{"formula": "two-atom system of uncharged Al and Ru in free space", "case": "lowest electronic state found, relative to the separated-atom limit", "xc": "scalar-relativistic CCSD(T)", "remark": "not checked against measurements", "interaction energy (0.2 Å apart) [eV]": 10439.7, "interaction energy (0.25 Å apart) [eV]": 6397.6, "interaction energy (0.3 Å apart) [eV]": 4184.4, "interaction energy (0.35 Å apart) [eV]": 2899.0, "interaction energy (0.4 Å apart) [eV]": 2086.4, "interaction energy (0.45 Å apart) [eV]": 1503.5}
{"formula": "AlN(10-10), with one NH2 on each top Al and one H on each top N", "case": "band of the scissor of NH2 bonded to Al (4 modes per cell) at the reacting site after the step N-H* + HfCl4 → N-HfCl3* + HCl, 0.9 nm² cell", "xc": "r2SCAN+rVV10", "remark": "noisy force constants; the product may have lower forms", "harmonic wavenumber (intensity-weighted mean) [cm-1]": 1582, "harmonic wavenumber with D in place of H [cm-1]": 1166}
{"formula": "tetragonal (P42/nmc) ZrO₂:Sr with Sr at a cation-site fraction of 3.12% and compensating V_O at an O-site fraction of 1.56%", "case": "ε_xx = ε_yy = +2% referred to the polar phase's (111) plane, this phase's own lowest-energy orientation, one SQS realization, Zr₃₁SrO₆₃", "xc": "r2SCAN+rVV10", "remark": "the tetragonal cell is distorted, and is tetragonal only on average", "mean Bader charge of Sr [e]": 1.60, "mean Bader charge of Zr [e]": 2.69, "mean Bader charge of O [e]": -1.35}
{"formula": "gaseous GaPhCl2⁻", "case": "doublet, anion of: dichloro(phenyl)gallium", "xc": "ωB97X-D3(BJ)", "Ga-C distance (center to ligand) [Å]": 2.010, "Ga-Cl distance (center to ligand) [Å]": 2.270, "smallest C-Ga-Cl angle [degrees]": 106, "largest C-Ga-Cl angle [degrees]": 107, "Cl-Ga-Cl angle [degrees]": 108}
{"formula": "gaseous CoMe(CO)⁺", "case": "quartet, cation of: carbonyl(methyl)cobalt", "xc": "ωB97X-D3(BJ)", "shortest Co-C distance (center to ligand) [Å]": 1.928, "longest Co-C distance (center to ligand) [Å]": 2.066, "C-Co-C angle [degrees]": 136}
{"formula": "the fcc Ir(111) / C2/m CuAl(010) junction", "case": "listed from the bottom up, matched at 21:2 surface cells, strained by up to 1.6%, each crystal's close-packed rows turned from the last one's by 3°", "xc": "DFT (r2SCAN)", "remark": "an idealized interface", "interlayer spacing (between the lower Ir and the upper CuAl) [Å]": 2.09, "shortest Ir-Al distance (between the lower Ir and the upper CuAl) [Å]": 2.46, "shortest Ir-Cu distance (between the lower Ir and the upper CuAl) [Å]": 2.56}
{"formula": "α-cristobalite SiO₂(101) with a single-silanol density of 4.9 × 10^14 cm⁻²", "case": "etch step (*O)3Si(OH) + HCl(g) → (*O)2SiCl(OH) + *OH (HCl breaking the Si-O back bond), cell area 1.63 nm²", "xc": "r2SCAN+rVV10", "Bader charge of the reacting Si atom at the transition state [e]": 3.28, "Bader charge of the reacting O atom at the transition state [e]": -1.50, "Bader charge of the reacting Cl atom at the transition state [e]": -0.77, "Bader charge of the reacting H atom at the transition state [e]": 0.64}
{"formula": "In-Ga-Zn oxide (amorphous, 4:2:3 metal atomic ratio)", "case": "nearest metal to an H on metal at an O vacancy holding two H (charge 0)", "xc": "LAK on r2SCAN geometries", "remark": "such values missed their lab check, which had only other elements; a learned potential made the glass", "size of the quadrupole coupling C_Q of ¹¹⁵In (mean over 8 sites where that is In) [MHz]": 218, "size of the quadrupole coupling C_Q of ¹¹⁵In (lowest of 8 sites where that is In) [MHz]": 74, "size of the quadrupole coupling C_Q of ¹¹⁵In (highest of 8 sites where that is In) [MHz]": 300, "scatter (1σ) of the size of the quadrupole coupling C_Q of ¹¹⁵In (over 8 sites where that is In) [MHz]": 80}
{"formula": "nitrogen incorporated in place of oxygen in a low-density amorphous InGaZnO₄ network (mass density 5.53 g/cm³)", "case": "O site, original bond lengths 1.85 Å (Ga), 1.87 Å (Zn), 1.97 Å (Zn), Fermi energy at the CBM, relative to ½N₂ and ½O₂", "xc": "DD-PBE0", "remark": "a learned potential made the glass; not checked against measurements, and a related check on crystals missed; one site in one model", "formation energy (charge +1) [eV]": 5.82, "formation energy (charge -1) [eV]": 4.01}
{"formula": "pseudomorphic Re on Ag(111)", "xc": "r2SCAN+rVV10", "remark": "this method missed its lab check on wetting", "energy per atom to add monolayer 1 from the unstrained bulk metal (negative if it wets) [eV]": 2.31, "energy per atom to add monolayer 2 from the unstrained bulk metal [eV]": -0.77, "energy per atom to add monolayer 3 from the unstrained bulk metal [eV]": 0.50, "change in surface energy from the first monolayer, against the bulk metal [J/m²]": 5.13, "binding energy per atom of the first monolayer against free atoms (positive if bound) [eV]": 5.65, "energy per atom to bury the first monolayer under the substrate's top layer [eV]": -0.44}
{"formula": "bare (100) face of W", "case": "one impact of a neutral 15 eV He atom, incident along the normal, on a line that passes 1.27 Å from W at the top and 1.01 Å from W 1.5 Å below the top, slab at 0 K", "xc": "r2SCAN molecular dynamics", "remark": "one trajectory, not a mean", "kinetic energy of the atoms that stay (at the run's end, after 100 fs) [eV]": 0.59, "gain in potential energy (at the run's end, after 100 fs) [eV]": 0.59, "energy carried off by the damping that stands for the surrounding solid (at the run's end, after 100 fs) [eV]": 0.02}
{"formula": "monoclinic HfO2(010) between Pt(111) electrodes", "case": "Hf atom (bonded to 7 O at 2.06 to 2.29 Å; 5.1 Å into the monoclinic HfO2(010) from the electrode's outer plane) in a stack", "xc": "DFT (r2SCAN)", "remark": "one small model of the interface", "Bader charge of Hf (ground state) [e]": 2.73, "gain of electrons on the atom with a core hole (in the bands within about 1 eV of the Fermi level)": 0.17}
{"formula": "the reaction CHOH* → COH* + H* on Si-terminated tetragonal WSi2(112)", "xc": "r2SCAN+rVV10//rev-vdW-DF2", "remark": "the same calculation in rev-vdW-DF2 missed its lab check; the surface itself rearranges", "activation barrier from the adsorbed reactant [eV]": 1.24}
{"formula": "interstitial H in amorphous In-Ga-Zn oxide (In:Ga:Zn = 2:1:3)", "case": "162-atom sample no. 6", "xc": "r2SCAN + transition-state theory", "remark": "a learned potential made the glass; the activation energy is too high, to judge by measurements", "activation energy of the defect's diffusivity (charge +1, 100 to 400 °C) [eV]": 1.32, "log10 of the diffusivity's Arrhenius prefactor in cm²/s (charge +1, 100 to 400 °C)": -1.4}
{"formula": "rutile TiO₂ with 1 Ti replaced by Ba and 2 O by F in a supercell of 8 formula units", "case": "lowest-energy ordering found, stress-free Imm2 structure, ideal rutile setting with a ≤ b", "xc": "DFT-LDA", "remark": "not checked against measurements; the rutile cell is partly reconstructed", "lattice constant a [Å]": 5.018, "lattice constant b [Å]": 5.018, "lattice constant c [Å]": 2.946, "volume per formula unit [Å³]": 36.22, "largest deviation of a cell angle from 90° [degrees]": 12.5}
{"formula": "substitutional chlorine impurity (Cl_O) in an amorphous oxide of In and Zn in the atomic ratio 1:1", "xc": "HSE06 (relaxed in HSE06)", "remark": "a learned potential made the glass; not checked against measurements; the sites that gave a value needn't be typical", "standard deviation over sites of the reaction energy of filling the O vacancy (from ½Cl2, charge 0 when empty and +1 when filled, Fermi level at the conduction band minimum) [eV]": 0.45, "standard deviation over sites of the reaction energy of filling the O vacancy (from ½Cl2, charge +2 when empty and +1 when filled, Fermi level at the conduction band minimum) [eV]": 0.54}
{"formula": "unsupported 5-cation-layer (111) slab cleaved from ferroelectric o-HfO₂ (Pca21)", "case": "polar axis [001], positive face: F⁻ added, negative face: O → F, 1 each per 45 Å²", "xc": "r2SCAN+rVV10", "remark": "not checked against measurements", "mean bond length in cation layer 1 (counted from the polarization's positive face) [Å]": 2.112, "mean bond length in cation layer 2 (counted from the polarization's positive face) [Å]": 2.130, "mean bond length in cation layer 3 (counted from the polarization's positive face) [Å]": 2.131, "mean bond length in cation layer 4 (counted from the polarization's positive face) [Å]": 2.130, "mean bond length in cation layer 5 (counted from the polarization's positive face) [Å]": 2.105}
{"formula": "α-AlF3(01-12) with one added AlF3 unit", "case": "reaction Al* + 3 F* + 3 Hacac(g) → Al(acac)3(g) + 3 HF(g) at the added Al atom (originally bonded to 5 F), 1.92 nm² cell", "xc": "RPBE//r2SCAN+rVV10", "remark": "r2SCAN+rVV10 missed its lab check on which materials etch", "overall reaction energy per atom removed [eV]": 1.61}
{"formula": "Si-O cleavage by aqueous acetic acid in a Si(OH)₃-OSiH₃ cluster representing SiO₂", "case": "3 extra explicit H2O, [etchant] = 1 M, associative pathway", "xc": "LC-ωPBE-D3(BJ)/SMD//B3LYP-D4", "remark": "this method missed its lab check; in ωB97M-V/SMD it lies below a neighboring minimum, so is no barrier from that side", "Gibbs energy of the second transition state relative to the separated reactants (Si-O breaks and H transfer, 25 °C) [kJ/mol]": 77.2}
{"formula": "Rh(111) (clean surface)", "case": "F atom (in F5Mo; bonded to Mo, and to Rh of the surface; F-Mo 1.94 Å, F-surface Rh 2.27 Å; one of 2 alike) of the adsorbed product of the step MoF6 → MoF5* + F*, θ = 1.01 nm⁻²", "xc": "r2SCAN+rVV10", "remark": "the product may have lower forms", "height above the adsorbate-free surface's top heavy atom [Å]": 2.3}
{"formula": "amorphous In-Ga-Zn oxide (In:Ga:Zn = 1:1:4)", "case": "O atom (neighbours Zn at 1.95 Å (which has 4 O), Zn at 1.97 Å (4 O), Zn at 1.99 Å (2 O), Zn at 2.01 Å (3 O); 2.48 Å from the defect) at an O vacancy holding one H (charge -1; as H on metal; the missing O was bonded to 1 In and 3 Zn; nearest metals Zn at 1.6 Å, Zn at 1.8 Å, In at 2.0 Å, Zn at 2.1 Å and Zn at 3.5 Å)", "xc": "DFT (r2SCAN)", "remark": "not checked against measurements; a learned potential made the glass; it may ionize in a larger cell; metals trap two of the electrons, and in HSE06 such forms are almost never as stable as charge +1; without the cell's charged background, about 0.2 eV higher per unit of positive charge; with the core hole its sign may differ", "initial-state O 1s binding-energy shift (relative to its element's mean in the defect-free film) [eV]": 0.04, "initial-state O 1s binding-energy shift (relative to the same atom without the defect) [eV]": 0.45}
{"formula": "a Si dangling bond (backed by two Ge and one Si) with Al in place of the Si near the interface of HfO2/SiO2 on Si0.75Ge0.25(001) strained to Si", "case": "0.6 Å into the Si0.75Ge0.25 from interface 4, the lower (001) face of Si0.75Ge0.25 against SiO2", "xc": "hybrid DFT (HSE06)", "remark": "one site in one model; the defect moves or rebonds away from this site; a hybrid's energy for a metal is a doubtful reference; not checked against measurements", "passivation reaction energy (negative if exothermic) exchanging atoms with fcc Al and Si (Fermi level at mid-gap of Si0.75Ge0.25) [eV]": -0.44}
{"formula": "near-interface oxygen vacancy in a-Al₂O₃/a-InGaZn₄O₇", "case": "a-InGaZn₄O₇ side, 5.0 Å from interface 2, local coordination 1 Ga + 3 In + 1 Zn", "xc": "hybrid DFT (HSE06)", "remark": "one site in one model; a metastable level; the glass itself may hold the carrier; this method missed its lab check", "transition level above valence band of amorphous InGaZn4O7 (+1/0) [eV]": 2.29, "transition level below conduction band of amorphous InGaZn4O7 (+1/0) [eV]": 0.18, "transition level above valence band of amorphous Al2O3 (+1/0) [eV]": 2.53, "transition level below conduction band of amorphous Al2O3 (+1/0) [eV]": 2.91}
{"formula": "Ta(110) with 3.3 Cl per nm² on its terrace", "case": "etch step *TaO + *Cl → TaOCl(g) (the Ta is an adatom, and takes Cl from the terrace), 1.23 nm² cell", "xc": "RPBE//r2SCAN+rVV10", "remark": "not checked against measurements; a higher saddle may lie on the way", "activation barrier [eV]": 0.36, "reverse barrier (from the adsorbed products) [eV]": 0.11}
{"formula": "Ir(111), with a quarter layer of O in fcc hollows (2×2)", "case": "O atom (in C10H10Co2O4; bonded to C; O-C 1.18 Å; one of 2 alike) of reacted dicobalt hexacarbonyl tert-butylacetylene (split into C10H10Co2O4 (on Ir), CO (on Ir and O) and CO2 (with O from the slab, with no bond to the surface)), coverage 0.98 per nm²", "xc": "PBEsol ΔSCF on r2SCAN+rVV10 geometries", "remark": "its lab check passed, but had no case like this; other products may be lower", "core-level O 1s binding energy (from the Fermi level, calibrated to one measured line) [eV]": 530.60}
{"formula": "indium gallium oxide (amorphous, 1 In per 5 Ga)", "case": "Ga atom (bonded to 5 O; 2.91 Å from the defect) at interstitial H (charge +1; as a hydroxyl; nearest metals Ga at 2.4 Å, Ga at 2.6 Å, In at 2.7 Å, Ga at 2.9 Å and Ga at 3.6 Å)", "xc": "LAK on r2SCAN geometries", "remark": "such values missed their lab check; a learned potential made the glass", "quadrupole coupling C_Q of ⁷¹Ga [MHz]": -20.1}
{"formula": "3C-SiC", "sg": "F-43m", "case": "Gd on C's site, charge +3, Gd relaxed off the site", "xc": "DFT (r2SCAN)", "displacement of Gd from the lattice site [Å]": 0.98}
{"formula": "non-crystalline Al₂O₃", "case": "one Ne atom", "xc": "r2SCAN on r2SCAN+rVV10 geometries", "remark": "not checked against measurements; a learned potential made the glass", "barrier to permeation (highest point of the easiest path through the glass, relative to the free gas, median over 5 cells) [eV]": 2.96, "barrier to diffusion (highest point of the easiest path through the glass, relative to the lowest site, median over 5 cells) [eV]": 2.60}
{"formula": "BaTiO₃ (barium metatitanate)", "sg": "P4mm, No. 99", "case": "tetragonal perovskite structure, in tension along [110], other stresses relaxed", "xc": "DFT (r2SCAN)", "remark": "in r2SCAN the structure is unstable, or nearly so, even before it's strained", "distance between the Ba-O neighbours that the load stretches most (at 27.5% tensile strain) [Å]": 3.581, "distance between the Ba-O neighbours that the load stretches most (at 30% tensile strain) [Å]": 3.651, "distance between the Ba-O neighbours that the load stretches most (at 32.5% tensile strain) [Å]": 3.721, "distance between the Ba-O neighbours that the load stretches most (at 35% tensile strain) [Å]": 3.791, "distance between the Ba-O neighbours that the load stretches most (at 37.5% tensile strain) [Å]": 3.861, "distance between the Ba-O neighbours that the load stretches most (at 40% tensile strain) [Å]": 3.932}
{"formula": "HfO₂:Zr (25 cat%) in the monoclinic P21/c phase", "case": "zero pressure, one Hf₂₄Zr₈O₆₄ SQS", "xc": "hybrid DFT (HSE06)", "remark": "not checked against measurements", "mean optical permittivity": 4.33}
{"formula": "β-Ga2O3", "sg": "C2/m", "case": "Te on O's site, on the O site with 3 Ga neighbours at a mean 1.91 Å, net spin 0 μB at charge +4 and 1 μB at charge +3", "xc": "DFT (r2SCAN)", "remark": "the same atoms are lower as another defect; a lower electronic state was found; one charge is never the lowest (negative U); such values missed their lab check", "relaxation energy (charge +4, from the geometry of charge +3) [eV]": 1.59}
{"formula": "interstitial O at the asymmetric 53° grain boundary (12 -10 -2 3)/(-4 -6 10 13) in hcp Ru", "case": "ML-potential energy ranking 3 of 161 (1 = lowest energy), solute loading 0.77 atoms per nm²", "xc": "DFT (PBEsol)", "remark": "not checked against measurements", "segregation energy from its most stable site in bulk Ru (negative if bound) [eV]": -2.49}